Simulation summary

Crystal  Symmetry  System  Theory  Remark  Result
Ba₂GeS₁₀Sb₄  P4₂/mbc  (101) surface plane, top layer S, then half a layer of Ba, half a layer of S, half a layer of Ba, SbS, Sb and SbS  r2SCAN+rVV10  -  outer atoms move out from slab middle (S) -0.36 Å
β-CdP₂  -  carbon atom occupying a phosphorus lattice site, site 8b at 0.02 0.02 0.63  r2SCAN with HSE06 band edges  -  transition level above valence band (+1/0) 0.47 eV; transition level below conduction band (+1/0) 1.67 eV; transition level above valence band (0/-1) 0.62 eV; transition level below conduction band (0/-1) 1.52 eV
m-HfO₂  -  tungsten atom occupying a hafnium lattice site adjacent to hydrogen in an interstitial position  r2SCAN  some electrons of W_Hf–H_i(-2) may be the host's own  transition level above valence band (-1/-2) 4.19 eV
Al₂O₄Sr  C2  (001) surface plane, top layer O, then Sr, from the bulk band edges  r2SCAN  -  ionization potential 6.01 eV
NaO₈Ta₃  Ibam  titanium atom occupying a tantalum lattice site, site 8j at 0.24 0.26 0  HSE06  -  transition level above valence band (+1/-1) 1.21 eV; transition level below conduction band (+1/-1) 3.02 eV
MgZnSe2  Pmn21  (010) surface, ending in MgSe over MgSe, from the bulk band edges  r2SCAN+rVV10  -  electron affinity 3.69 eV
CaSnO3  Pnma  O vacancy, site 8d at 0.2 0.55 0.7, in the growth that favours it most  r2SCAN with HSE06 band edges  -  formation energy with Fermi level in mid gap 0.24 eV
GeO₈Sn₃  Immm  Ge and Sn on each other's sites, charge: 0  r2SCAN  -  energy to exchange two nearby atoms -0.19 eV
Pb₃SnTe₄  Pm3̄m  (100) surface plane, top layer PbSnTe₂, then Pb₂Te₂, from the bulk band edges  HSE06  -  ionization potential 4.09 eV
Ge0.933Cr0.067Te  R3m  random alloy  r2SCAN+rVV10  -  mean sizes of spin moments in atomic spheres (Cr) 3.75 μB
L12 Pt₃Ti  Pm3̄m  dilute As solute  r2SCAN  it replaces Ti; with a chemical potential of -3.2 eV for the replaced atom  heat of solution from its element 0.70 eV
rock-salt BrRb  -  neutral bromine vacancy, q=0, unpaired electrons: 1  HSE06  this method missed its lab check  formation energy (against half a free Br2 molecule) 4.26 eV
ZrPtBi  I4/mmm  -  r2SCAN+rVV10  -  nearest neighbours (Zr–Pt) 2.78 Å; nearest neighbours (Zr–Bi) 3.21 Å
half-Heusler PdSbY  -  (111) surface plane, top layer half a layer of Y, then Pd, from the bulk band edges  r2SCAN  -  ionization potential 2.28 eV
OZn  -  tin atom occupying a zinc lattice site adjacent to a zinc vacancy  HSE06  -  net spin moment (charge +2) 2 μB; net spin moment (charge +1) 1 μB; net spin moment (charge 0) 0 μB
Nb₃O₂₄Sc₁₁  P1  zirconium atom occupying a scandium lattice site, site 1a at 0.18 0.36 0.88  r2SCAN with HSE06 band edges  -  transition level above valence band (+1/0) 3.94 eV; transition level below conduction band (+1/0) 0.86 eV
Li8Nb2O9  P-1  interstitial Li, in the growth that favours it most  r2SCAN with HSE06 band edges  further charges may be stable  formation energy with Fermi level at valence band top (charge +1) -2.90 eV; formation energy with Fermi level at valence band top (charge 0) 1.35 eV
Ba₂HfO₄  I4/mmm  manganese atom occupying a hafnium lattice site  r2SCAN with HSE06 band edges  further charges may be stable  transition level above valence band (0/-1) 2.66 eV; transition level below conduction band (0/-1) 2.20 eV; transition level above valence band (-1/-2) 3.56 eV; transition level below conduction band (-1/-2) 1.29 eV
Sr3MgGe2  Ibam  (010) surface, ending in Sr over Ge, from the bulk band edges  r2SCAN  -  electron affinity 1.72 eV
Ba₃CaSi₂  Ibam  holmium atom occupying a calcium lattice site  r2SCAN with HSE06 band edges  further charges may be stable; 4f levels left out  transition level above valence band (+1/0) 0.34 eV; transition level below conduction band (+1/0) 0.00 eV
Ni0.5Mg0.5WO4  P2/c  random alloy  r2SCAN+U  -  mixing energy 0.6 meV/atom; interaction parameter 0.015 eV per shared site; net spin moment 0.00 μB/atom; density 7.40 g/cm³; volume above Vegard's law 0.0 %
CuAl0.125Ga0.875S2  I-42d  random alloy  r2SCAN  -  energy of formation -0.74 eV per atom
Sc4Pt3Cu  R-3m  neutral Pt vacancy, site 3a at 0 0 0, Pt-rich  r2SCAN  -  defect formation energy 2.34 eV
ThSi2-type Si₂Y  -  neutral yttrium vacancy, Y-rich  r2SCAN  -  defect formation energy 3.15 eV
zinc-blende MgSe  F4̄3m  oxygen atom occupying a selenium lattice site  DD-RSH-CAM  -  transition level above valence band (+1/0) 0.42 eV; transition level below conduction band (+1/0) 4.20 eV; transition level above valence band (0/-1) 4.59 eV; transition level below conduction band (0/-1) 0.03 eV
Hf2Pd2AlSb  I-42d  Sb vacancy  r2SCAN with HSE06 band edges  -  unpaired electrons (charge +1) 0.00; unpaired electrons (charge 0) 1
Ag₃BiCa₄  R3̄m  (101̄1) surface plane, top layer Ag, then Ca  r2SCAN  -  work function 2.86 eV
InAl3Sb4  P-43m  (110) surface, ending in Al2Sb2 over InAlSb2 and, on the other side, ending in InAlSb2 over Al2Sb2  r2SCAN+rVV10  -  mean surface energy 0.70 J/m²; empty surface states below conduction bottom 0.27 eV; mean tensile surface stress averaged over directions 0.5 N/m
Al₄CO₄  Cmc2₁  antisite carbon on the oxygen sublattice, site 4a at 0 0.2 0.84  r2SCAN with HSE06 band edges  -  transition level above valence band (-1/-2) 4.57 eV; transition level below conduction band (-1/-2) 0.61 eV
Mo₆NbTa₂W₃  Immm  (100) surface plane, top layer Mo6NbTa2W3, then Mo6NbTa2W3  r2SCAN  -  surface energy 3.12 J/m²
C₁₆H₂₂Fe₃N₂O₂₀P₄  P1̄  -  r2SCAN+rVV10  -  layer net moment 3.8 μB per formula unit; layer thickness between outermost nuclei 8.62 Å; layer spacing in the crystal 7.15 Å; shortest contact between layers 1.58 Å
thiospinel FeS₄Sc₂  -  (110) surface plane, top layer half a layer of ScS₂, then FeScS₂  r2SCAN  -  moment within spheres of topmost atoms (Fe) 3.43 μB